Crystal	Symmetry	System	Method	Remark	Result
bare Pd(111)	-	Cl atom (in Cl3Si; bonded to Si; one of 2 alike) of reacted SiHCl3 (split into Cl3Si (on Pd) and H (on Pd)), coverage 0.95 per nm²	RPBE ΔSCF on r2SCAN+rVV10 geometries	not checked against measurements; other products may be lower	BE(Cl 2p3/2) + Φ(adsorbate-free surface) − BE(Cl 2p3/2, Cl bonded to Si in SiHCl3 gas) -3.14 eV
dimerized silicon (100)-(2×1) with one Si–H bond per dimer atom	-	reaction Si-H* + Ge(OEt)4 → Si-Ge(OEt)3* + EtOH (ligand exchange on a hydrogen-ended surface), lateral cell size 1.18 nm²	rev-vdW-DF2//r2SCAN+rVV10	not checked against measurements; crowded by its periodic images	activation energy Ea measured from the adsorbed state 1.33 eV; ΔE‡ relative to separated reactants 0.73 eV; reverse barrier from the adsorbed products 1.80 eV; overall activation energy (maximum energy increase from any state to any later state, including desorption) 1.33 eV
interstitial H near the SiO2/Ge(001) interface	-	interface 2, 4.2 Å deep in Ge, 2 bonded Ge neighbours when charged +1, 1 when charged -1	HSE	one site in one model; its depth differs with its charge; this method missed its lab check	Fermi energy relative to the Ge VBM at which charge states +1 and 0 are equally stable 0.40 eV; EC − Et (+1/0, Ge) 0.26 eV; thermodynamic charge-state transition energy (+1/0) measured from the valence band top of amorphous SiO2 4.16 eV; energy from the +1/0 transition level up to the amorphous SiO2 CBM 3.32 eV; Fermi energy relative to the Ge VBM at which charge states 0 and -1 are equally stable 0.41 eV; EC − Et (0/-1, Ge) 0.26 eV
In2O3(111) (bixbyite, clean surface)	-	surface In atom (bonded to 4 O, and to 2 F of the adsorbate; 1.0 Å below the adsorbate-free surface's top heavy atom) beside reacted MoF6 (split into F5MoO (with O from the slab, on In) and F (on In)), 0.56 nm⁻² coverage	HSE06 ΔSCF on r2SCAN+rVV10 geometries	its lab check passed, but had no case like this; other products may be lower	ΔBE(In 3d5/2) vs. the substrate peak 0.46 eV
amorphous-phase Na2Si2O5	-	reaction Na-O + NH3 → Na-NH2 + H-O of one molecule with one Na-O bond, one reaction site selected for a low transition state, bond length 2.27 Å, 4 O on the attacked Na, 1 Si and 3 Na on the leaving O, angles to that bond at O of 88°, 120° and 139°	rev-vdW-DF2 on r2SCAN+rVV10 geometries	barely checked against measurements; a learned potential made the glass; other bonds change too; probably about 0.2 eV too low, to judge by coupled cluster on molecules; the search is unsure in glasses with a metal; a higher saddle may lie on the way	barrier to reaction from the molecule's energetically most favourable state beside the bond 1.22 eV
bare (110) facet of GaP	-	etch step *GaBr + HBr(g) → *GaBr-Br + H (on 1 P), where Br is shared with Ga (HBr splitting its H-Br bond; once the site has reacted with 1 HBr), A = 1.25 nm² per surface cell	RPBE//r2SCAN+rVV10	not checked against measurements; the product is barely a minimum	reaction energy from the separated reactants to the product -0.39 eV
Al(111) surface, no adsorbates or surface termination groups	-	reaction Et* → CH2=CH2* + H* (ligand's decomposition on a metal; following C2H6 → Et* + H), lateral cell area of 1.10 nm²	r2SCAN+rVV10	-	ZPE correction to the barrier -0.18 eV; difference in zero-point energy between products and reactants (products minus reactants) -0.16 eV
β-Si3N4(0001) terminated with 6.0 NH2 and 6.0 NH groups per nm²	-	reaction N-H* + Cu(dmap)2 → N-Cu(dmap)* + Hdmap (first ligand exchange; dmap = 1-dimethylamino-2-propoxo), lateral cell area of 1.50 nm²	transition-state theory on HSE06-D3(BJ)//r2SCAN+rVV10	r2SCAN+rVV10 missed its lab check on barriers; the products lie above the transition state	log k (base 10, s⁻¹) referenced to the adsorbed state, T = 100 °C 2.0; log k (base 10, s⁻¹) referenced to the adsorbed state, T = 200 °C 4.3; log k (base 10, s⁻¹) referenced to the adsorbed state, T = 300 °C 5.7; log k (base 10, s⁻¹) referenced to the adsorbed state, T = 400 °C 6.8
anatase TiO2	-	cobalt replacing titanium, charge 0, spin 1/2, about C2v symmetry, nucleus: Ti with 6 O at 1.94 to 1.96 Å, 3.74 Å from the atom with the most spin, mean of 2 alike	HSE	hardly checked against measurements for such a metal; a lower, rearranged state exists	isotropic part of the ⁴⁷Ti hyperfine tensor -2.03 MHz; axial component of the ⁴⁷Ti hyperfine tensor, (A∥ − a_iso)/2 -0.36 MHz
the reaction CH3CH2OH* → CH2CH2OH* + H* on Mo(110) precovered with 3.6 PF3 per nm²	-	1.12 nm² cell	harmonic transition-state theory on rev-vdW-DF2	this method missed its lab check on clean surfaces' barriers; any barrier to entering the layer is left out	log10 of the reactive sticking probability at 300 °C, assuming no blocking by the layer 0.0
heavily doped AlAs (F-43m) with 3.12% substitution of As by C ([C] = 6.8×10²⁰ cm⁻³)	-	neutral dopants in a periodic supercell, undoped r2SCAN lattice parameters	r²SCAN	not checked against measurements	⟨Δa/a⟩ expected on full cell relaxation -0.644 %; relative change in lattice parameter per unit dopant concentration -9.44 Å³; computed band gap change due to dopant-induced lattice strain alone -0.029 eV
a single Au adatom at a B step (with a triangular microfacet) of Os(0001)	-	-	r2SCAN+rVV10	-	closest Os contact distance at the base of the step 2.70 Å; Bader charge at the step's foot -0.28 e; magnitude of the Hirshfeld spin moment at the step's foot 0.00 μ_B
InAs	F-43m	(111) equi-biaxial tensile straining with free Poisson relaxation perpendicular to the plane	r²SCAN	-	length of the most stretched In–As bond at 22% biaxial strain 3.097 Å; length of the most stretched In–As bond at 24% biaxial strain 3.143 Å; length of the most stretched In–As bond at 26% biaxial strain 3.189 Å
gaseous Re(OOH)F5	-	-	ωB97X-D3(BJ)	-	μ_tot 3.94 D
amorphous-phase InGaZnO4	-	reaction Ga-O + H2O → Ga-OH + H-O of one molecule with one Ga-O bond, at one 1.84 Å bond picked for a low transition state and for a low product, with the attacked Ga bonded to 4 O, and the leaving O to 2 Ga and 1 Zn at angles of 111° and 123° to the bond	PBE0-D3(BJ) on r2SCAN+rVV10 geometries	a learned potential made the glass; the molecule splits at another bond first; the attacked bond doesn't fully break	computed Γ-point band gap of the product supercell 3.36 eV
a-Ga-Zn-O (cation ratio Ga:Zn = 5:1)	-	O atom (bonded to 1 Ga and 2 Zn; 3.83 Å from the defect) at an O vacancy with two H 2.7 and 4.2 Å away (charge +2; as one H on metal and a hydroxyl; the missing O was bonded to 3 Ga; the metals nearest to the vacant site are Ga at 2.0 Å, Ga at 2.1 Å, Ga at 2.4 Å, Ga at 2.8 Å and Ga at 3.4 Å)	r²SCAN	such values missed their lab check; a learned potential made the glass	NQCC C_Q for ¹⁷O 4.69 MHz; asymmetry ηQ of the quadrupole coupling tensor 0.73